Calculated properties

## hexagonal La2O3 (P-3m1), interstitial O, charge 0, at a 6-fold site of O, Ci but nearly C2h symmetry, local vibrational mode: the only one, mainly a stretch of O-O
HSE06 at r2SCAN's lattice results
remark: its lab check passed, but had no case like this
harmonic wavenumber ν̃: 1025 1/cm

## alpha-cristobalite SiO2 (101) surface carrying 4.9 × 10¹⁴ single silanols/cm², band of the rock of CH2 bonded to C and N (mixed with the rock of CH3 bonded to C; 2 modes per cell) at the reacting site after the step O-H* + SiMe3(NEt2) → O-SiMe2(NEt2)* + CH4, supercell cross-section 1.6 nm²
r2SCAN+rVV10 results
remark: such values missed their lab check in r2SCAN+rVV10; the product may have lower forms
harmonic freq. (intensity-weighted avg.): 804 1/cm
ν̃_harm with H replaced by ²H: 598 1/cm

## clean Rh(111) surface, band of the C-H stretch of CH bonded to two C and Co (5 modes per cell) at the reacting site after the step CoCp(CO)2 → Co(C5H5)(CO)* + CO*, supercell cross-section 1.0 nm²
DFT-PBEsol results
remark: such values missed their lab check in r2SCAN+rVV10; the product may have lower forms
harmonic freq. (intensity-weighted avg.): 3150 1/cm

## hydroxylated α-Al2O3(0001) surface with 15.3 bridging OH groups per nm², band of the antisymmetric Si-C stretch of CH3 bonded to Si (mixed with the rock of CH3 bonded to Si; one mode per cell) at the reacting site after the step O-H* + SiMe2(NMe2)2 → O-SiMe2(NMe2)* + HNMe2, supercell cross-section 1.4 nm²
rev-vdW-DF2 results
remark: such values missed their lab check in r2SCAN+rVV10; the product may have lower forms
band position (harmonic approximation): 651 1/cm

## wurtzite GaN (P63mc), Si on Ga's site next to interstitial F, charge 0, Cs symmetry, local vibrational mode: the 4th highest of 10 found about its light atoms, mostly of atoms other than the defect's Si and F
DFT (r2SCAN) results
remark: further local modes may be missing; may lie within the host's longitudinal optical band
harmonic wavenumber ν̃: 779 1/cm
harmonic vibrational frequency with silicon-30 substituted for the defect's silicon-28 atom: 778 1/cm

## amorphous InGaZnO4 slab bearing 6.9 OH per square nanometer of surface, band of the twist of CH2 bonded to C and N (mixed with the rock of CH3 bonded to C; the lower in wavenumber of 2 such; one mode per cell) at the reacting site before the step O-H* + O-SiH2(NEt2)* → (O)2SiH2* + HNEt2 (earlier: SiH2(NEt2)2 binds at O-H and loses NEt2 as HNEt2), supercell cross-section 1.2 nm²
r2SCAN+rVV10 results
remark: such values missed their lab check in r2SCAN+rVV10; one small patch, and a learned potential made the glass
band position (harmonic approximation): 1318 1/cm

## Si(100)-(2×1), with one H on each dimer atom, band of the B-B stretch of BH2 bonded to B (mixed with the skeletal bend at Si bonded to B and three Si; one mode per cell) at the reacting site after the step Si-H* + B2H6 → Si-B2H5* + H2, 1.2 nm² cell
rev-vdW-DF2 results
remark: the product may have lower forms
band position (harmonic approximation): 798 1/cm

## 2H-MoS2 (P63/mmc), H-Re pair (H_{i}–Re_{Mo}), 2H polytype, at the measured lattice, charge 0, Cs symmetry, local vibrational mode: the highest of 3, mainly a stretch of S-H
RPBE results
harmonic wavenumber ν̃: 2042 1/cm

## bixbyite In2O3 (Ia-3), Be substitutional on In (Be_{In}), charge -1, C1 symmetry, local vibrational mode: the highest of 3 found about its light atoms, mainly a stretch of O-Be
DFT (r2SCAN) results
remark: its lab check passed, but had no case like this
harmonic wavenumber ν̃: 776 1/cm
harmonic vibrational frequency with ¹⁸O substituted for ¹⁶O at an O site 1.60 Å from the defect Be atom: 769 1/cm

## clean Ir(111) surface, band of the symmetric Si-C stretch of CH3 bonded to Si (one mode per cell) at the reacting site before the step Cl* + SiMe3* → SiMe3Cl (earlier: SiMe3Cl dissociates at its bond to Cl), supercell cross-section 1.0 nm²
r2SCAN+rVV10 results
remark: such values missed their lab check in r2SCAN+rVV10
band position (harmonic approximation): 618 1/cm
ν̃_harm with H replaced by ²H: 554 1/cm

## zinc-blende GaAs, Li-Si pair (Li_{i}–Si_{As}), charge 0, C3v symmetry, local vibrational mode: the highest of 4, shared by the defect's Si and Li
PBEsol at r2SCAN's lattice results
vibrational wavenumber in the harmonic approximation using a cell with 64 sites and a single k point: 441 1/cm

## ordered Hf0.5Zr0.5O2 (Pc), Si-Al pair (Si_{Hf}–Al_{Hf}), polar orthorhombic phase, Hf and Zr in alternate (001) planes, charge -1, C1 symmetry, local vibrational mode: the highest of 3
RPBE at r2SCAN's lattice results
remark: its lab check passed, but had no case like this
harmonic wavenumber ν̃: 888 1/cm

## sphalerite ZnTe, H-vacancy pair (H_{i}–Vac_{Te}), charge +1, C2v symmetry, local vibrational mode: the 3rd highest of 4 found about its light atoms, a bend or wag of H across its bonds to Zn and Zn
PBEsol at r2SCAN's lattice results
vibrational wavenumber in the harmonic approximation using a cell with 64 sites and a single k point: 580 1/cm

## monoclinic ZrO2 (P21/c), Ga on Zr's site next to N on O's site, charge +4, at a 3-fold site of O, C1 symmetry, local vibrational mode: the highest of 3, mainly a stretch of O-N
HSE06 at r2SCAN's lattice results
remark: its lab check passed, but had no case like this; the structure may be metastable in r2SCAN
harmonic wavenumber ν̃: 1576 1/cm

## hydroxylated monoclinic HfO2(-111), with 2.3 terminal OH and 2.3 bridging OH per nm², band of the bend of OH bonded to two Hf (the 2nd highest in wavenumber of 3 such; one mode per cell) at the reacting site after the step O-H* + Si2Cl6 → O-Si(SiCl3)Cl2* + HCl (SiCl3 = trichlorosilyl), 1.3 nm² cell
r2SCAN+rVV10 results
remark: such values missed their lab check in r2SCAN+rVV10; the product may have lower forms
band position (harmonic approximation): 971 1/cm
ν̃_harm with H replaced by ²H: 707 1/cm

## Ge(100)-(2×1) with coadsorbed SH and H (one pair per dimer, all SH along one edge of the dimer row), band of the Ge-H stretch of GeH bonded to three Ge (4 modes per cell) at the reacting site after the step S-H* + HfCl4 → S-HfCl3* + HCl, supercell cross-section 1.3 nm²
DFT-PBEsol results
remark: the product may have lower forms
harmonic freq. (intensity-weighted avg.): 2038 1/cm